Calculated properties

Task: estimate the DFT-r2SCAN result for GeBiSb3S7 in P3m1 (remark: doubtful).
Answer: hole effective mass m_h* harmonically averaged over directions 0.705 mₑ